Calculations on RuHg6Ag16NaSi8O32 [C2] with r²SCAN yield an energy change ΔE on sulphurisation with H2S of -5.77 eV per H₂S.
Calculations on Tl2WO6 (thallium tungsten oxide) [P321] with r²SCAN yield an energy change ΔE on sulphurisation with H2S of -7.48 eV per H₂S.